Simulation summary

TlCrCl$_3$ in C2/c by r²SCAN+U → magnetic moment per atom 0.80 μB per atom
Ba$_2$OTe in P4/nmm by DFT-HSE06 → magnetic moment per atom 0.00 μB per atom
ScCoC$_2$ in Cc by DFT-r2SCAN → magnetic moment per atom 0.00 μB per atom
NiAlF5 in Immm by r²SCAN+U → magnetic moment per atom 0.00 μB per atom
ThMn$_{12}$B$_6$ in C2/m by DFT-r2SCAN (remark: the magnetic order is undecided) → magnetic moment per atom 0.00 μB per atom
RbBaCrO$_4$ in Ama2 by r²SCAN+U → magnetic moment per atom 0.14 μB per atom
Mn$_3$Al$_8$O$_{18}$ in P-1 by r²SCAN+U (remark: the magnetic order is undecided) → magnetic moment per atom 0.31 μB per atom
CsNbNF$_3$ in C2/m by DFT-r2SCAN → magnetic moment per atom 0.00 μB per atom